Calculated properties

rev-vdW-DF2 run on tetragonal LaPdAl3 [#107] finished: N(E) within ~0.2 eV of EF = 0.497 states/eV per atom
r2SCAN+rVV10 run on hexagonal SnSeTe [#186], on the lattice of MoSeTe finished: N(E) within ~0.2 eV of EF = 0.576 states/eV per atom
PBEsol run on B2 ThP finished: N(E) within ~0.2 eV of EF = 0.726 states/eV per atom, Fermi velocity averaged over the Fermi surface = 5.195 10⁵ m/s
r2SCAN+rVV10 run on MnCoPd3Ni3 [P-4m2], +1% biaxial strain in the (001) plane finished: N(E) within ~0.2 eV of EF = 0.579 states/eV per atom, spin polarization near EF = -54.93 %, maximum local spin moment = 3.833 Bohr magnetons
PBEsol run on hexagonal CoAg [#187], -3% uniaxial strain along [11-20] finished: N(E) within ~0.2 eV of EF = 1.131 states/eV per atom, Fermi velocity averaged over the Fermi surface = 3.044 10⁵ m/s, spin polarization near EF = -73.44 %, maximum local spin moment = 1.813 Bohr magnetons
LDA run on tetragonal MoO2 finished: N(E) within ~0.2 eV of EF = 1.137 states/eV per atom, spin polarization near EF = 16.81 %, maximum local spin moment = 0.453 Bohr magnetons
LDA run on rhombohedral In2TeS [#166] finished: N(E) within ~0.2 eV of EF = 0.482 states/eV per atom, Fermi velocity averaged over the Fermi surface = 7.470 10⁵ m/s
PW91 run on TaS2, nanosheet, +1% biaxial strain in its plane finished: N(E) within ~0.2 eV of EF = 0.542 states/eV per atom
PBEsol run on rhombohedral VGe2Sb [#160] finished: N(E) within ~0.2 eV of EF = 0.750 states/eV per atom, Fermi velocity averaged over the Fermi surface = 2.508 10⁵ m/s
PBEsol run on tetragonal SrAg2Si2 [#139], +1% biaxial strain in the (001) plane finished: N(E) within ~0.2 eV of EF = 0.303 states/eV per atom, E_strained − E_unstrained = 1.358 meV/atom, mean in-plane stress (negative in compression) = 1.156 GPa
LDA run on GaBAsSb [Pmm2] (remark: doubtful) finished: N(E) within ~0.2 eV of EF = 0.056 states/eV per atom
PBE run on orthorhombic AuCdGe8 [#65] (remark: doubtful) finished: N(E) within ~0.2 eV of EF = 0.380 states/eV per atom
PBEsol run on tetragonal Fe2Co3Ni3 [#99], +3% biaxial strain in the (110) plane finished: N(E) within ~0.2 eV of EF = 0.867 states/eV per atom, spin polarization near EF = -61.58 %, maximum local spin moment = 2.732 Bohr magnetons, E_strained − E_unstrained = 23.76 meV/atom, mean in-plane stress (negative in compression) = 11.69 GPa
PBE run on Ba2FeVO6 [Pmm2], -4.5% biaxial strain in the (100) plane finished: N(E) within ~0.2 eV of EF = 0.253 states/eV per atom, spin polarization near EF = -29.92 %, maximum local spin moment = 2.967 Bohr magnetons
r2SCAN run on tetragonal BiGaO2Te [#107] finished: N(E) within ~0.2 eV of EF = 0.186 states/eV per atom
PBE run on tetragonal MnCoNi6 [#123], -0.8% biaxial strain in the (001) plane finished: N(E) within ~0.2 eV of EF = 1.125 states/eV per atom, spin polarization near EF = -60.99 %, maximum local spin moment = 3.148 Bohr magnetons
PBEsol run on LaPt3Ga2 [P6/mmm] finished: N(E) within ~0.2 eV of EF = 0.349 states/eV per atom
LDA run on MgCuPCl [I-4m2] finished: N(E) within ~0.2 eV of EF = 0.473 states/eV per atom
rev-vdW-DF2 run on trigonal HfTiSe2Te2 [#156], -1.5% biaxial strain in the (0001) plane, other dimensions held finished: N(E) within ~0.2 eV of EF = 0.311 states/eV per atom, E_strained − E_unstrained = 4.169 meV/atom, mean in-plane stress (negative in compression) = -1.764 GPa
r2SCAN+D3(BJ)-ATM run on Ta2CN [P3m1], -1% biaxial strain in the (0001) plane finished: N(E) within ~0.2 eV of EF = 0.526 states/eV per atom, Fermi velocity averaged over the Fermi surface = 3.721 10⁵ m/s, E_strained − E_unstrained = 2.600 meV/atom, mean in-plane stress (negative in compression) = -3.090 GPa
LDA run on monoclinic Ni2InSb [#4], at 9 GPa finished: N(E) within ~0.2 eV of EF = 0.415 states/eV per atom
PBE run on NbS2, nanosheet finished: N(E) within ~0.2 eV of EF = 0.887 states/eV per atom, mean in-plane stiffness (2D Young's modulus) = 88.26 N/m
r2SCAN run on PdSn [P63/mmc] finished: N(E) within ~0.2 eV of EF = 0.462 states/eV per atom, Fermi velocity averaged over the Fermi surface = 8.214 10⁵ m/s
PBEsol run on monoclinic Li3In2Bi2 [#12] finished: N(E) within ~0.2 eV of EF = 0.301 states/eV per atom
PBEsol run on tetragonal HfAl [#123], on the lattice of TiAl finished: N(E) within ~0.2 eV of EF = 0.683 states/eV per atom, Fermi velocity averaged over the Fermi surface = 5.665 10⁵ m/s, VRH shear modulus G = 87.49 GPa, VRH-averaged elastic modulus E = 228.8 GPa, elastic constant C11 = 314.2 GPa, elastic constant C12 = 135.6 GPa
PBE run on rhombohedral Co3NiSi4 [#146], +3% uniaxial strain along [1-100] finished: N(E) within ~0.2 eV of EF = 0.405 states/eV per atom, E_strained − E_unstrained = 7.926 meV/atom, σ (uniaxial, tension positive) = 7.569 GPa
r2SCAN run on monoclinic MgSnGe2Sb4 [#8], -1.5% uniaxial strain along [010] finished: N(E) within ~0.2 eV of EF = 0.335 states/eV per atom, σ (uniaxial, tension positive) = -1.576 GPa
PBEsol run on tetragonal CaIr2As2 [#139], on the lattice of CaCo2As2 finished: N(E) within ~0.2 eV of EF = 0.391 states/eV per atom
LDA run on L12-ordered Cu3Ag, -1% biaxial strain in the (001) plane finished: N(E) within ~0.2 eV of EF = 0.278 states/eV per atom
PBEsol run on Ag6InSn [Pmm2], +1.5% biaxial strain in the (100) plane finished: N(E) within ~0.2 eV of EF = 0.307 states/eV per atom
r2SCAN run on tetragonal LuNi2B2C [#139], -1% biaxial strain in the (110) plane finished: N(E) within ~0.2 eV of EF = 0.463 states/eV per atom, E_strained − E_unstrained = 2.910 meV/atom, mean in-plane stress (negative in compression) = -4.310 GPa
PBE run on zeta′-Au5Sn, +2% uniaxial strain along [11-20] finished: N(E) within ~0.2 eV of EF = 0.291 states/eV per atom, E_strained − E_unstrained = 1.014 meV/atom, σ (uniaxial, tension positive) = 0.985 GPa